{"compound": "MgRuGe2", "space_group": "Cmcm, orthorhombic", "method": "r²SCAN", "bulk modulus [GPa]": 118}
{"compound": "MgMn2Te4", "space_group": "Fd-3m, cubic", "method": "r2SCAN+rVV10", "bulk modulus [GPa]": 48}
{"compound": "IrPTe", "space_group": "P2_1/c, monoclinic", "method": "r²SCAN", "bulk modulus [GPa]": 154}
{"compound": "PtGaCrO6", "space_group": "P4_2nm, tetragonal", "method": "r²SCAN", "bulk modulus [GPa]": 242}
{"compound": "ZnInGaSe3S", "space_group": "P1, triclinic", "method": "r2SCAN+rVV10", "bulk modulus [GPa]": 43}
{"compound": "MgZrPtGa", "space_group": "F-43m", "method": "r²SCAN", "bulk modulus [GPa]": 126}
{"compound": "SrCuCrS3", "space_group": "Cmcm", "method": "r²SCAN", "bulk modulus [GPa]": 72}
{"compound": "Sr2AgAu", "space_group": "Pmc2_1, orthorhombic", "method": "r²SCAN", "bulk modulus [GPa]": 37}
{"compound": "Mn5VO12", "space_group": "C2/m, monoclinic", "method": "r2SCAN+U+rVV10", "bulk modulus [GPa]": 78}
{"compound": "Rh4CuIn3", "space_group": "P4/mmm, tetragonal", "method": "r²SCAN", "bulk modulus [GPa]": 178}
{"compound": "Sr2Ru2Ga3", "space_group": "C2/m, monoclinic", "method": "r²SCAN", "bulk modulus [GPa]": 73}
{"compound": "Ba5In4Te4S7", "space_group": "Imm2, orthorhombic", "method": "r2SCAN+rVV10", "bulk modulus [GPa]": 37}
{"compound": "LaFeNiAs2", "space_group": "I-4m2, tetragonal", "method": "r²SCAN", "bulk modulus [GPa]": 94}
{"compound": "LaZr9O20", "space_group": "P1, triclinic", "method": "r²SCAN", "bulk modulus [GPa]": 201}
{"compound": "Pd8Pt2Zn", "space_group": "C2/m, monoclinic", "method": "r²SCAN", "bulk modulus [GPa]": 195}
{"compound": "LaYW2C3", "space_group": "Cm, monoclinic", "method": "r²SCAN", "bulk modulus [GPa]": 159}